Simulation summary

r2SCAN meta-GGA predicts that arsenopyrite FeAsS (at p = 4.5 GPa) has a d_max from Fe to its first coordination shell of 2.644 angstrom and a relative change in volume ΔV/V0 of -2.702 %.
r2SCAN meta-GGA gives MnFeB2 (Amm2) a d_max from Fe to its first coordination shell of 2.201 angstrom.